{"formula": "N2O* → N2* + O* on Ru(0001) precovered with 9.8 O/nm²", "case": "1.02 nm² cell", "xc": "harmonic transition-state theory on rev-vdW-DF2", "remark": "this method missed its lab check on clean surfaces' barriers; the barrier may be too high, as the path starts above the reactants' lowest state", "log10 kf(200 °C) in s⁻¹": 8.3, "log10 kf(300 °C) in s⁻¹": 8.9, "log10 kf(400 °C) in s⁻¹": 9.4, "log10 kb (s⁻¹ per site, unit coverages) at 300 °C": -10.5, "log10 of the reactive sticking coefficient at 300 °C, neglecting site blocking by the layer": -0.7}
{"formula": "layered hexagonal (held flat) ZnO with Ge on 2.08% of the cation sites and compensating vacancies on 2.08% of the cation sites", "case": "stress-free, one quasi-random Zn46GeO48 cell", "xc": "LDA", "remark": "the same calculation in HSE06 missed its lab check", "calculated Eg (counting any defect levels) [eV]": 0.74}
{"formula": "supported 3-atom Ir cluster on hydroxylated m-HfO2(-111) bearing 2.3 terminal and 2.3 bridging OH groups per square nanometre", "case": "lowest form found, including any reaction with the surface", "xc": "rev-vdW-DF2", "remark": "the same calculation in r2SCAN+rVV10 missed its lab check; it reacts with the surface, and a lower structure may well be missing", "binding energy per atom relative to isolated adatoms (positive = bound) [eV]": 0.83}
{"formula": "bare Ir(111) surface", "case": "band of the rock of CH3 bonded to N (mixed with the antisymmetric deformation of CH3 bonded to N; the highest in wavenumber of 3 such; 4 modes per cell) at the reacting site after the step Ti(NMe2)4 → Ti(NMe2)3* + NMe2*, 1.0 nm² cell", "xc": "GGA-PBEsol", "remark": "such values missed their lab check in r2SCAN+rVV10; the product may have lower forms", "harmonic vibrational frequency (intensity-weighted average) [cm^-1]": 1217}
{"formula": "low-cristobalite SiO2(101) (single-silanol coverage: 4.9 nm⁻²)", "case": "those unreacted O-H bonds that were held in place (4 per cell) around the step Mg-O-H* + Hf(NMe2)4 → Mg-O-Hf(NMe2)3* + HNMe2 (earlier: MgCp2 binds at O-H and loses Cp as CpH, then H2O replaces the grafted group's Cp with OH, releasing CpH), 1.6 nm² cell", "xc": "finite-field PBEsol", "remark": "not checked against measurements; other bonds also changed, which the equation doesn't show; the product may have lower forms; each bond is taken as a local mode", "integrated molar absorption coefficient summed over their IR stretching bands (after the step, field normal to the surface) [km/mol]": 14}
{"formula": "gas-phase insertion pathway from TaF5 + SiHCl to Ta(SiHClF)F4", "xc": "ωB97X-D3(BJ)", "ΔS of reaction at 1 bar and 298 K [J/(mol K)]": -148.3, "zero-point vibrational energy contribution to the heat of reaction [kJ/mol]": 10.8}
{"formula": "wurtzite AlN", "sg": "P63mc", "case": "Ga_Al-Ga_Al associate, charge 0, atom: Ga with 4 N at 1.94 to 1.95 Å, part of the defect", "xc": "r²SCAN", "ground-state q_Bader(Ga) [e]": 1.60}
{"formula": "the reaction Hf(NH)I4* → HfI4* + NH* on Hf/N-terminated HfN(100)", "xc": "r2SCAN+rVV10//rev-vdW-DF2", "remark": "the same calculation in rev-vdW-DF2 missed its lab check; the saddle has no imaginary mode on a rigid slab", "intrinsic activation energy of the surface step, from the adsorbed reactant [eV]": 2.07}
{"formula": "fully H-terminated Si(111) surface dosed with a further 6.9 H atoms per nm²", "case": "recoil ejection of H from the surface, kick along the outward normal to the H atom, which has 1 H-Si bond to the surface and is outermost, 1.15 nm² cell at 0 K, one trajectory after a recoil of 4.243 eV", "xc": "r2SCAN molecular dynamics", "backward pull on the H atom 1.94 fs into the trajectory [eV/Å]": 2.20, "backward pull on the H atom 4.16 fs into the trajectory [eV/Å]": 2.75, "backward pull on the H atom 7.02 fs into the trajectory [eV/Å]": 1.93, "backward pull on the H atom 11.61 fs into the trajectory [eV/Å]": 0.90, "backward pull on the H atom 20.76 fs into the trajectory [eV/Å]": 0.32}
{"formula": "pristine Rh(111)", "case": "surface Rh atom (bonded to 9 Rh, and to Cl and W of the adsorbate; 0.1 Å above the adsorbate-free surface's top heavy atom) beside reacted WOCl4 (split into Cl2OW (on Rh) and 2 × Cl (on Rh)), coverage 1.01 per nm²", "xc": "RPBE ΔSCF on r2SCAN+rVV10 geometries", "remark": "its lab check passed, but had no case like this; other products may be lower", "Rh 3d5/2 binding energy (referenced to the Fermi level, calibrated to one measured line) [eV]": 307.10, "EB(Rh 3d5/2) − EB(substrate Rh 3d5/2) [eV]": -0.12}
{"formula": "cubic MgO", "sg": "Fm-3m", "case": "N_O-Na_Mg associate, charge -1, spin 1/2, about C4v symmetry, nucleus: O with 6 Mg at 2.08 to 2.13 Å, 3.01 Å from the atom with the most spin, mean of 4 alike", "xc": "HSE", "smallest-magnitude principal value of the ¹⁷O hyperfine tensor [MHz]": 1.42, "¹⁷O HFC principal value Aii (second largest in magnitude) [MHz]": 1.85, "¹⁷O principal hyperfine coupling constant (largest in magnitude) [MHz]": 1.94, "A_iso^core(¹⁷O) [MHz]": -0.13}
{"formula": "bare Si0.5Ge0.5(100), with buckled dimers (p(2×2))", "case": "C atom (bonded to H and 2 C, and to Si of the surface) of intact adsorbed Ru(EtCp)2, coverage 0.82 per nm²", "xc": "r2SCAN ΔSCF on r2SCAN+rVV10 geometries", "remark": "its lab check passed, but had no case like this; one random arrangement of the alloy; partly dissociated, with a bond stretched by over 18%", "binding energy Eb of the carbon 1s level with respect to the vacuum level of the surface without adsorbates (calibrated to one measured line) [eV]": 289.34}